Simulation summary

## ordered Hf$_{0.75}$Zr$_{0.25}$Co in R$\bar{3}$m, no. 166
r²SCAN results
imaginary part of the interband dielectric function at 0.5 eV: 20
imaginary part of the interband dielectric function at 0.75 eV: 22
imaginary part of the interband dielectric function at 1 eV: 20
imaginary part of the interband dielectric function at 1.25 eV: 14
imaginary part of the interband dielectric function at 1.5 eV: 11
imaginary part of the interband dielectric function at 2 eV: 15

## Mg2Co12P7 in P-6
r²SCAN results
imaginary part of the interband dielectric function at 0.5 eV: 49
imaginary part of the interband dielectric function at 0.75 eV: 34
imaginary part of the interband dielectric function at 1 eV: 33
imaginary part of the interband dielectric function at 1.25 eV: 34
imaginary part of the interband dielectric function at 1.5 eV: 29
imaginary part of the interband dielectric function at 2 eV: 24

## La$_3$Ir$_4$P$_4$ in Immm, no. 71
r²SCAN results
imaginary part of the interband dielectric function at 0.5 eV: 25
imaginary part of the interband dielectric function at 0.75 eV: 18
imaginary part of the interband dielectric function at 1 eV: 21
imaginary part of the interband dielectric function at 1.25 eV: 19
imaginary part of the interband dielectric function at 1.5 eV: 15
imaginary part of the interband dielectric function at 2 eV: 15

## NdNi4Cd in F-43m
r²SCAN results
imaginary part of the interband dielectric function at 0.5 eV: 59
imaginary part of the interband dielectric function at 0.75 eV: 58
imaginary part of the interband dielectric function at 1 eV: 55
imaginary part of the interband dielectric function at 1.25 eV: 38
imaginary part of the interband dielectric function at 1.5 eV: 34
imaginary part of the interband dielectric function at 2 eV: 20